First-principles data

Formula	Symmetry	System	Functional	Remark	Result
Fe2AlGe	Fm-3m	-	PBEsol	-	volume 11.3 Å³/atom
ordered Ga$_{0.75}$Al$_{0.25}$P$_{0.5}$Sb$_{0.5}$	Pmm2, No. 25	-	r2SCAN	-	lattice constant a 4.095 Å; lattice constant b 4.096 Å; lattice constant c 11.64 Å; density 4.608 g/cm³; mean distance to the nearest neighbour 2.469 Å
ordered Cd$_{0.5}$Zn$_{0.5}$Se$_{0.25}$Te$_{0.75}$	R3m, No. 160	-	PET-OMAD-S (machine-learned potential)	-	lowest optical phonon at the zone centre (negative if imaginary) 27.70 cm⁻¹; mean lattice thermal conductivity at 300 K 4.951 W/(m K); lattice thermal conductivity across the c axis at 300 K 5.458 W/(m K); mean lattice thermal conductivity at 300 K with a single isotope of each element 5.055 W/(m K)
RbO2Cl	Cmcm	-0.5% biaxial strain in the (001) plane	r2SCAN	without LO-TO splitting	top optical phonon 829 cm-1